First-principles data

compound  space group  theory  remark  result
IrPrSi  P4/nmm, tetragonal  PET-OMat-S (machine-learned potential)  -  shear modulus (Hill average) 62.21 GPa; Young's modulus (Hill average) 144.1 GPa; elastic constant C11 210.0 GPa; elastic constant C12 61.01 GPa; elastic constant C13 32.40 GPa; elastic constant C33 67.39 GPa
Zr3Ge3Ta2C2  Fmmm, orthorhombic  PET-MAD-S 1.6 (machine-learned potential)  -  shear modulus (Hill average) 55.71 GPa; Young's modulus (Hill average) 146.6 GPa; highest zone-centre vibration of the computed cell 785.4 cm⁻¹; Poisson's ratio (Hill average) 0.316; longitudinal speed of sound in a polycrystal 4.856 km/s; transverse speed of sound in a polycrystal 2.519 km/s
CdAgCuGeS3Se  P1, triclinic  LC-ωPBE  -  shear modulus (Hill average) 25.02 GPa; Young's modulus (Hill average) 67.36 GPa; highest zone-centre vibration of the computed cell 416.7 cm⁻¹; energy of mixing from Ag2CdGeS3Se and Cu2CdGeS3Se in the Cm structure 4.852 meV/atom; Poisson's ratio (Hill average) 0.346; longitudinal speed of sound in a polycrystal 4.549 km/s
LaRbO2  R-3m, rhombohedral  GGA-PBEsol  -  shear modulus (Hill average) 36.82 GPa; Young's modulus (Hill average) 94.36 GPa; elastic constant C11 158.3 GPa; elastic constant C12 57.12 GPa; elastic constant C13 33.80 GPa
CSi11  Pmm2, orthorhombic  r²SCAN  -  shear modulus (Hill average) 75.32 GPa; Young's modulus (Hill average) 182.3 GPa; Poisson's ratio (Hill average) 0.210; Vickers hardness (empirical estimate) 11.37 GPa; longitudinal speed of sound in a polycrystal 9.175 km/s; transverse speed of sound in a polycrystal 5.559 km/s
Hg2CdS2Se  Cmc21, orthorhombic  PET-OMAD-S (machine-learned potential)  -  shear modulus (Hill average) 14.30 GPa; Young's modulus (Hill average) 39.52 GPa; Poisson's ratio (Hill average) 0.382; longitudinal speed of sound in a polycrystal 3.287 km/s; transverse speed of sound in a polycrystal 1.436 km/s; elastic Debye temperature 162.5 K
ZnNiBaCl6  P312, trigonal  GGA-PBEsol  -  shear modulus (Hill average) 13.94 GPa; Young's modulus (Hill average) 37.37 GPa; elastic constant C11 65.17 GPa; elastic constant C12 32.95 GPa; elastic constant C13 28.89 GPa; elastic constant C33 46.13 GPa
Cr4Ir3Rh  I4/mmm  PET-OMat-S (machine-learned potential)  -  shear modulus (Hill average) 151.7 GPa; Young's modulus (Hill average) 376.5 GPa; highest zone-centre vibration of the computed cell 237.8 cm⁻¹; Poisson's ratio (Hill average) 0.241; longitudinal speed of sound in a polycrystal 5.613 km/s; transverse speed of sound in a polycrystal 3.280 km/s
In4NAs2P  R3m  PET-OMAD-S (machine-learned potential)  -  shear modulus (Hill average) 26.43 GPa; Young's modulus (Hill average) 69.90 GPa; elastic constant C11 103.4 GPa; elastic constant C12 46.35 GPa; elastic constant C13 41.13 GPa; elastic constant C33 128.6 GPa
InPdAu2Sb  P3m1, trigonal  PET-OMat-S (machine-learned potential)  -  shear modulus (Hill average) 10.38 GPa; Young's modulus (Hill average) 29.83 GPa; elastic constant C11 87.68 GPa; elastic constant C12 66.95 GPa; elastic constant C13 77.50 GPa; elastic constant C33 97.84 GPa
Al5AsSb4  R3m, rhombohedral  PET-OMAD-S (machine-learned potential)  -  shear modulus (Hill average) 29.34 GPa; Young's modulus (Hill average) 74.40 GPa; elastic constant C11 97.34 GPa; elastic constant C12 33.03 GPa; elastic constant C13 28.91 GPa; elastic constant C33 104.3 GPa
Sn2S5  C2/m, monoclinic  PET-MAD-S 1.6 (machine-learned potential)  -  shear modulus (Hill average) 10.49 GPa; Young's modulus (Hill average) 25.47 GPa; Poisson's ratio (Hill average) 0.214; longitudinal speed of sound in a polycrystal 2.931 km/s; transverse speed of sound in a polycrystal 1.769 km/s; elastic Debye temperature 191.4 K
Zn4SSe2Te  I-4, tetragonal  PET-OMat-S (machine-learned potential)  -  shear modulus (Hill average) 26.78 GPa; Young's modulus (Hill average) 68.96 GPa; elastic constant C11 76.75 GPa; elastic constant C12 43.25 GPa; elastic constant C13 42.72 GPa; elastic constant C33 76.38 GPa
Mo4TiTa  P-3m1, trigonal  PET-OMat-S (machine-learned potential)  -  shear modulus (Hill average) 65.43 GPa; Young's modulus (Hill average) 178.1 GPa; elastic constant C11 306.4 GPa; elastic constant C12 168.1 GPa; elastic constant C13 180.7 GPa; elastic constant C33 258.7 GPa
Pd9Ag2Au  P-3m1  EAM (force field)  -  shear modulus (Hill average) 42.84 GPa; Young's modulus (Hill average) 118.8 GPa; highest zone-centre vibration of the computed cell 204.2 cm⁻¹; energy of mixing from Pd3Ag and Pd3Au in the Pm-3m structure -4.084 meV/atom; Poisson's ratio (Hill average) 0.387; longitudinal speed of sound in a polycrystal 4.317 km/s
CsGeO6I  P312  SevenNet-0 (machine-learned potential)  -  shear modulus (Hill average) 20.16 GPa; Young's modulus (Hill average) 51.95 GPa; elastic constant C11 129.4 GPa; elastic constant C12 57.62 GPa; elastic constant C13 12.78 GPa; elastic constant C33 35.64 GPa
Ga5N4As  I-4m2  PET-OMAD-S (machine-learned potential)  -  shear modulus (Hill average) 64.23 GPa; Young's modulus (Hill average) 167.6 GPa; elastic constant C11 227.4 GPa; elastic constant C12 88.93 GPa; elastic constant C13 114.8 GPa; elastic constant C33 197.3 GPa
TlCdSbTe  R3m, rhombohedral  PET-OMat-S (machine-learned potential)  -  shear modulus (Hill average) 12.37 GPa; Young's modulus (Hill average) 32.90 GPa; elastic constant C11 52.82 GPa; elastic constant C12 23.75 GPa; elastic constant C13 19.59 GPa; elastic constant C33 57.76 GPa
Zn4CdSeTe4  R3m, rhombohedral  PET-MAD-S 1.6 (machine-learned potential)  -  shear modulus (Hill average) 22.15 GPa; Young's modulus (Hill average) 57.28 GPa; elastic constant C11 78.36 GPa; elastic constant C12 30.06 GPa; elastic constant C13 26.91 GPa; elastic constant C33 91.69 GPa
SnIn2ZnN4  I-4, tetragonal  GGA-PBEsol  -  shear modulus (Hill average) 58.72 GPa; Young's modulus (Hill average) 154.9 GPa; elastic constant C11 186.2 GPa; elastic constant C12 123.7 GPa; elastic constant C13 120.8 GPa; elastic constant C33 181.9 GPa
SrNi2F6  P-31m  PET-OMat-S (machine-learned potential)  -  shear modulus (Hill average) 28.62 GPa; Young's modulus (Hill average) 75.68 GPa; elastic constant C11 114.7 GPa; elastic constant C12 58.30 GPa; elastic constant C13 54.39 GPa; elastic constant C33 84.11 GPa
Sc4Sb3Se  Cmmm, orthorhombic  MACE-MPA-0 (machine-learned potential)  -  shear modulus (Hill average) 42.16 GPa; Young's modulus (Hill average) 103.5 GPa; Poisson's ratio (Hill average) 0.227; longitudinal speed of sound in a polycrystal 4.744 km/s; transverse speed of sound in a polycrystal 2.818 km/s; elastic Debye temperature 320.3 K
ZrNbAl4  P6/mmm  SevenNet-0 (machine-learned potential)  doubtful: the cell is unstable against strain in DFT  shear modulus (Hill average) 34.08 GPa; Young's modulus (Hill average) 92.99 GPa; elastic constant C11 175.6 GPa; elastic constant C12 104.0 GPa; elastic constant C13 90.61 GPa; elastic constant C33 127.6 GPa
TiZnCs2Te4  I-42m, tetragonal  PET-OMat-S (machine-learned potential)  -  shear modulus (Hill average) 6.61 GPa; Young's modulus (Hill average) 17.26 GPa; elastic constant C11 24.33 GPa; elastic constant C12 10.40 GPa; elastic constant C13 6.12 GPa; elastic constant C33 41.35 GPa